According to PBEsol, Au2GeHgS2Te2 (No. 5) (at the lattice parameters of Ag2HgGeTe2S2) has a mean distance to the nearest neighbour of 2.485 Å and a mean distance from the Au site to its 4 nearest neighbours of 2.715 Å.

According to r2SCAN, Ba2Cd4GeO14Si3 (No. 6) (at the lattice parameters of Ba2Zn4Si3GeO14) has a mean distance to the nearest neighbour of 1.803 Å and a mean distance from the Cd site to its 4 nearest neighbours of 2.201 Å.

According to r2SCAN, ZrTa3Pt2Ge4 (Cm) (+1% uniaxial strain along [001], other dimensions held) has a mean distance to the nearest neighbour of 2.559 Å, a shortest distance from Ge to its first shell of neighbours of 2.397 Å and a longest distance from Ge to its first shell of neighbours of 2.961 Å.

According to r2SCAN+D3(BJ), BiISe (No. 11) ((100) biaxial strain, ε∥ = +1%, ε⊥ = 0) has a mean distance to the nearest neighbour of 2.949 Å, a shortest distance from I to its first shell of neighbours of 3.249 Å and a longest distance from I to its first shell of neighbours of 3.352 Å.